Simulation summary

[r2SCAN+U] Ba4Mn2O7 in Cmce: conduction-band effective mass = 3.60 mₑ
[r2SCAN meta-GGA] Pb₂O₃ in Pnma: conduction-band effective mass = 2.00 mₑ
[r2SCAN meta-GGA] CeThN₂Te in I4mm: conduction-band effective mass = 20.00 mₑ
[r2SCAN+U] MnVO₄·H₂O in C2/c: conduction-band effective mass = 1.50 mₑ
[r2SCAN+rVV10] Tl3Er2SbS6 in C2/m: conduction-band effective mass = 0.27 mₑ
[r2SCAN+rVV10] CsAgPuBr₅ in C2/c: conduction-band effective mass = 28.00 mₑ
[r2SCAN meta-GGA] KMgVO₄ in R-3: conduction-band effective mass = 13.00 mₑ
[r2SCAN meta-GGA] RbCO₂F in P2₁/m: conduction-band effective mass = 0.64 mₑ
[r2SCAN+U+rVV10] K₂V₃Br₈ in C2/m: conduction-band effective mass = 3.90 mₑ
[r2SCAN meta-GGA] Fr2OsBrClF4 in Fmm2: conduction-band effective mass = 26.00 mₑ
[r2SCAN meta-GGA] LiAgPa₂O₆ in R3: conduction-band effective mass = 2.90 mₑ
[r2SCAN meta-GGA] Ag₅Hg₄P₈Cl₅ in C2/m: conduction-band effective mass = 0.42 mₑ
[r2SCAN+rVV10] LuGeTe₃ in P-31m: conduction-band effective mass = 0.50 mₑ
[r2SCAN+U] K₂U₃TaO₁₂ in C2/m: conduction-band effective mass = 39.00 mₑ
[r2SCAN+rVV10] LiTlI4 in I-4: conduction-band effective mass = 0.87 mₑ
[r2SCAN+rVV10] CsTbTe₄ in P4/nbm: conduction-band effective mass = 0.59 mₑ
[r2SCAN+rVV10] C₁₅H₁₄N₃O₂Pd in P-1: conduction-band effective mass = 10.00 mₑ
[r2SCAN meta-GGA] Tl3MgHg2F9 in P-3m1: conduction-band effective mass = 2.20 mₑ
[r2SCAN meta-GGA] NaBe₂GaF₈ in C2/m: conduction-band effective mass = 0.75 mₑ
[r2SCAN+rVV10] Rb₄Br₃F in P2/c: conduction-band effective mass = 0.41 mₑ
[r2SCAN meta-GGA] Na₂PbUS₄ in P2/m: conduction-band effective mass = 4.90 mₑ
[r2SCAN meta-GGA] La₄CuO₇ in C2/m: conduction-band effective mass = 1.40 mₑ
[r2SCAN meta-GGA] Rb₂Ga₂O(BO₃)₂ in P2₁/c: conduction-band effective mass = 0.49 mₑ
[r2SCAN meta-GGA] SrMg₃(P₂O₇)₂ in P2₁/c: conduction-band effective mass = 0.50 mₑ
[r2SCAN+rVV10] C13H7Cl2FO2 in P21: conduction-band effective mass = 5.50 mₑ
[r2SCAN+rVV10] RbCa₂Br₅ in Immm: conduction-band effective mass = 0.79 mₑ
[r2SCAN+U] LaTiO₃ in R-3c: conduction-band effective mass = 1.60 mₑ
[r2SCAN+rVV10] CsEuVS₄ in P2₁/m: conduction-band effective mass = 2.70 mₑ
[r2SCAN meta-GGA] In₂BP₃O₁₂ in P6₃/m: conduction-band effective mass = 0.58 mₑ
[r2SCAN meta-GGA] CsNi(CN)2Cl in I4/mmm: conduction-band effective mass = 8.20 mₑ
[r2SCAN meta-GGA] AlSnTaO₆ in P-31c: conduction-band effective mass = 0.71 mₑ
[r2SCAN+U] TlFeMo₂O₈ in P-3m1: conduction-band effective mass = 3.20 mₑ